DFT results

compound & symmetry & functional & atomic volume [Å³ per atom] \\
\hline
orthorhombic AsIrLa$_{3}$ & Cmcm & r2SCAN+rVV10 & 29 \\
cubic GaRhTi$_{2}$ & F$\bar{4}$3m & r²SCAN & 15 \\
monoclinic Br$_{6}$Hg$_{2}$Sr & C2/m & r2SCAN+rVV10 & 32 \\
Gd2BiAuO6 & P-1 & r²SCAN & 14 \\